Al$_2$BeN$_4$Si in Pc, temperature: 900, bands: hse06, carriers: holes, doping: 19 by strained cells' levels (r2SCAN, without spin-orbit coupling) → holes' deformation potential 4.2 eV
GeIn$_2$N$_4$Zn in Pc, temperature: 600, bands: hse06, carriers: holes, doping: 19 by strained cells' levels (r2SCAN, without spin-orbit coupling) → holes' deformation potential 1.9 eV
γ-orthorhombic boron by strained cells' levels (r2SCAN, without spin-orbit coupling) → holes' deformation potential 3.1 eV
beta-NaSn by strained cells' levels (r2SCAN, without spin-orbit coupling) → holes' deformation potential 1.1 eV
CdZn3Se4 in Pmn21 by strained cells' levels (r2SCAN, without spin-orbit coupling) → holes' deformation potential 1.9 eV
BeCu$_2$GeTe$_4$ in I-4 by strained cells' levels (r2SCAN, without spin-orbit coupling) → holes' deformation potential 2.1 eV
As$_4$MgSi$_2$Zn in I-4 by strained cells' levels (r2SCAN, without spin-orbit coupling) → holes' deformation potential 1.7 eV